{"compound": "Sb6S4Te5", "space_group": "Cm", "method": "PET-MAD-S 1.6+D3(BJ) (machine-learned potential)", "G_Hill [GPa]": 14.32, "Hill Young's modulus E_H [GPa]": 36.64, "ν_H": 0.279}
{"compound": "RbSbS₂", "space_group": "P-1", "method": "PET-OMat-S (machine-learned potential)", "G_Hill [GPa]": 6.68, "Hill Young's modulus E_H [GPa]": 17.22, "ν_H": 0.289}